* CoPtAl2 [P2/m]: r²SCAN density of states within about 0.4 eV of the Fermi level 0.386 states/eV per atom
* Sn4Se3S [Pm-3m]: r²SCAN volume 26.3 Å³ per atom
* Heusler LiPd₂Ge: GGA-PBE lowest optical phonon at the zone centre (negative if imaginary) 121.5 cm⁻¹
* In₄PAsSb₂ [R3m, no. 160], -1% equibiaxial strain in (0001): GGA-PBE volume 32.2 Å³ per atom
* HfZr₃O₈ [Pmm2, no. 25], +3% equibiaxial strain in (001): vdW-DF-cx calculated smallest direct gap 3.553 eV
* A-type yttria [P3̄m1, no. 164]: GGA-PBEsol static dielectric constant 19.3 [experiment: Y2O3 (Ia-3): static permittivity = 15 (gate dielectric)]
* β-yttrium pyrosilicate [C2/m, no. 12]: HSE calculated band gap 6.53 eV
* Tl2Al2SSe3 [P3m1]: vdW-DF2 calculated smallest direct gap 0.703 eV